* TaTiCN (Pmn2_1): MACE-MPA-0 (machine-learned potential) (remark: without LO-TO splitting) highest optical phonon frequency at Γ 702 1/cm
* Sc3CuRh2Ga3 (P-62m): PET-OMAD-S (machine-learned potential) Voigt–Reuss–Hill shear modulus 31.33 GPa, E_VRH 85.79 GPa, c11 163.7 GPa, c12 85.23 GPa, c13 104.4 GPa, c33 104.8 GPa